Calculated properties

Formula & Symmetry & Functional & B$_{0}$ [GPa] \\
\hline
Sc$_{3}$Mg$_{5}$ & Cmmm & DFT (PBEsol) & 48 \\